At the r2SCAN level, a W2Mo3Si3(110) slab [Ibam, No. 72] shows a vacuum work function of 4.82 eV.
According to r2SCAN, a Nb5Sn(110) slab [Cmmm, No. 65] has a vacuum work function of 4.44 eV.